Simulation summary

crystal	space group	system	method	remark	substitution energy [eV]
scandium monogermanide	C2/c, no. 15	Sn substituting for Ge (SnGe), 1-in-14 replacement	MACE-MPA-0 (machine-learned potential)	-	0.69
In2Ga3As4Sb	F222	Zn substituting for In, 1 in 6	HSE06	-	0.16
AlPt3	P4/mbm, no. 127	Ga substituting for Pt (GaPt) (site 2 of 3), 1-in-24 replacement	OFR2	doubtful: it includes the strain energy of another functional's geometry	-0.67
TiAg2Li2S4	I-42m, no. 121	Sb substituting for Ti (SbTi), 1-in-4 replacement	PET-OMat-S (machine-learned potential)	-	5.44
Ag3NO3Se	R3c	Bi substituting for Se, 1 in 4	BLYP	doubtful: it includes the strain energy of another functional's geometry	0.72
Ni4PtCo2Fe	Pmmm, no. 47	Mn substituting for Fe (MnFe), 1-in-4 replacement	PBEsol	-	0.23
Zr3Sb4	I4/mmm, no. 139	Nb substituting for Zr (NbZr) (14-fold site), 1-in-15 replacement	mBEEF	doubtful: it includes the strain energy of another functional's geometry	1.50
Ga2In4N3As3	P3m1, no. 156	Mg substituting for In (MgIn) (site 4 of 4), 1-in-16 replacement	r2SCAN	-	-1.18
AuLa2LiO2Te2	P-4m2, no. 115	N substituting for O (NO) (site 2 of 2), 1-in-8 replacement	N12	-	4.48
Al4PtRu3	Pmmm, no. 47	Si substituting for Al (SiAl) (next to 6 Al and 8 Ru), 1-in-16 replacement	PET-MAD-S 1.6 (machine-learned potential)	-	-0.04
CaSr2NAs	Imma, no. 74	C substituting for As (CAs), 1-in-6 replacement	PET-OMat-S (machine-learned potential)	-	5.64
wurtzite-stannite copper cadmium germanium sulfide	-	Au substituting for Cd (AuCd), 1-in-4 replacement	r2SCAN	-	1.86
Ca6Zn5Ga	C2/m	Cd substituting for Zn (site 2 of 3), 1 in 15	PBEsol	-	-0.25
Pt4S4Se3Te	Pm	Sb substituting for S (site 3 of 4), 1 in 8	PET-OMat-S (machine-learned potential)	doubtful: it includes the strain energy of another functional's geometry	0.22
tetragonal spinel GeCu2O4	-	P substituting for Cu (PCu), 1-in-8 replacement	HSE06	doubtful: it includes the strain energy of another functional's geometry	2.66
Co2CaSi2N	I4/mmm, no. 139	B substituting for N (BN), 1-in-5 replacement	LDA	doubtful: it includes the strain energy of another functional's geometry	3.85